HCO/Rh(111) with 1.3 acac nm⁻² preadsorbed (1.57 nm² cell, acac: acetylacetonate) was studied in r²SCAN+rVV10//rev-vdW-DF2 (remark: the same calculation in rev-vdW-DF2 missed its lab check on clean surfaces; an adsorbed state may be short-lived; the slab's lower magnetic state isn't used; the clean surface's cell may differ in width), where its change in adsorption energy from the clean surface (positive if weaker) equals -0.02 eV.

(CH3)2NNH2 adsorbed on NH-precovered Mo(110) with 10.7 NH per nm² (periodic surface cell of 1.12 square nanometres) was studied in r²SCAN+rVV10//rev-vdW-DF2 (remark: the same calculation in rev-vdW-DF2 missed its lab check on clean surfaces; it binds differently on the clean surface), where its change in adsorption energy from the clean surface (positive if weaker) equals 1.30 eV.

Within rev-vdW-DF2, HI on F-precovered Ru(0001) (11.8 F/nm²) (periodic surface cell of 1.02 square nanometres) (remark: this method missed its lab check on clean surfaces; an adsorbed state may be short-lived) is found to have a change in adsorption energy from the clean surface (positive if weaker) of 0.24 eV.